DFT results

Compound  System  Functional  Remark  Result
interstitial Cl in amorphous In-Ga-Zn oxide (In:Ga:Zn = 2:1:2)  at a site where it rests at charge -1 as a chloride ion, with Cl bonded to Zn at 2.26 Å, Ga at 2.37 Å, Fermi level at the conduction band minimum, against ½Cl2  HSE06 (relaxed in HSE06)  a learned potential made the glass; not checked against measurements; one site in one model; includes a lasting rearrangement of the glass  defect formation energy E^f[X^q] for q = -1 -0.27 eV
Zn-precovered Rh(111) (11.9 Zn per nm²) with adsorbed ZnCl  1.01 nm² of surface per periodic cell  r2SCAN+rVV10//rev-vdW-DF2  the same calculation in rev-vdW-DF2 missed its lab check on clean surfaces; the surface itself rearranges; the slab's lower magnetic state isn't used  energy of formation from Zn(s), HCl(g) and H$_{2}$(g) -2.63 eV; coverage-induced change in adsorption energy from the clean surface (positive if weaker) -0.87 eV
SiI on the (110) surface of molybdenum  -  r2SCAN+rVV10//rev-vdW-DF2  the same calculation in rev-vdW-DF2 missed its lab check  formation energy relative to SiH$_{4}$(g), HI(g) and H$_{2}$(g) -2.68 eV
SiHN(C(CH$_{3}$)(NCH$_{3}$))(CH$_{3}$) adsorbed on the Si-terminated (111) surface of CoSi$_{2}$  -  RPBE//rev-vdW-DF2  the same calculation in rev-vdW-DF2 missed its lab check  formation energy with CH$_{4}$(g), NH$_{3}$(g), SiH$_{4}$(g) and H$_{2}$(g) as reference species 4.56 eV